{"compound": "VCrCSi", "space_group": "R3m", "method": "PBEsol", "DOS near E_F (about ±0.2 eV) [states/eV per atom]": 1.081, "Fermi velocity averaged over the Fermi surface [10⁵ m/s]": 2.296, "spin polarisation in the vicinity of the Fermi level [%]": -6.43, "maximum site-projected spin moment [μ_B]": 0.268}
{"compound": "ZrSi2CGe2", "space_group": "Imm2", "method": "r2SCAN", "remark": "doubtful", "DOS near E_F (about ±0.2 eV) [states/eV per atom]": 0.275}
{"compound": "SnSTe", "space_group": "P21/m", "method": "PBE+D3(BJ)", "DOS near E_F (about ±0.2 eV) [states/eV per atom]": 0.229}
{"compound": "TiSnTaS6", "space_group": "P3m1", "system": "+1% equibiaxial strain in (0001)", "method": "r2SCAN+D3(BJ)", "DOS near E_F (about ±0.2 eV) [states/eV per atom]": 0.297, "strain energy per atom [meV per atom]": 2.277, "average in-plane normal stress (+ tensile, − compressive) [GPa]": 1.852}
{"compound": "fluorite-type NiSi2", "method": "LDA", "DOS near E_F (about ±0.2 eV) [states/eV per atom]": 0.293, "Fermi velocity averaged over the Fermi surface [10⁵ m/s]": 6.700}
{"compound": "PtSi", "space_group": "P213", "system": "on the lattice of CoSi", "method": "PBE", "remark": "doubtful", "DOS near E_F (about ±0.2 eV) [states/eV per atom]": 0.253}
{"compound": "GaSe", "space_group": "P63/mmc", "system": "(11-20) in-plane biaxial strain of +3%, no out-of-plane cell relaxation", "method": "rev-vdW-DF2", "DOS near E_F (about ±0.2 eV) [states/eV per atom]": 0.322, "strain energy per atom [meV per atom]": 18.30, "average in-plane normal stress (+ tensile, − compressive) [GPa]": 3.885}
{"compound": "CrWN2", "space_group": "P-3m1", "system": "+2% [0001] uniaxial strain, lateral dimensions fixed", "method": "PBEsol", "remark": "doubtful", "DOS near E_F (about ±0.2 eV) [states/eV per atom]": 0.669, "Fermi velocity averaged over the Fermi surface [10⁵ m/s]": 4.577, "strain energy per atom [meV per atom]": 9.190, "uniaxial tensile stress (negative in compression) [GPa]": 16.02}
{"compound": "LaAl2Pb2", "space_group": "P-3m1", "method": "PBEsol", "remark": "doubtful", "DOS near E_F (about ±0.2 eV) [states/eV per atom]": 0.478}
{"compound": "IrCo2Ni", "space_group": "R-3m", "method": "PBEsol", "remark": "not the ground state", "DOS near E_F (about ±0.2 eV) [states/eV per atom]": 1.355, "Fermi velocity averaged over the Fermi surface [10⁵ m/s]": 2.782, "spin polarisation in the vicinity of the Fermi level [%]": -50.44, "maximum site-projected spin moment [μ_B]": 1.860}
{"compound": "Co3PtSi4", "space_group": "R3", "system": "+2% [0001] uniaxial strain, lateral dimensions fixed", "method": "PBEsol", "DOS near E_F (about ±0.2 eV) [states/eV per atom]": 0.450}
{"compound": "Bi4Sn", "space_group": "I4/mmm", "method": "PBE", "remark": "doubtful: the k-mesh, or the interpolation on it, may be too coarse", "DOS near E_F (about ±0.2 eV) [states/eV per atom]": 0.615}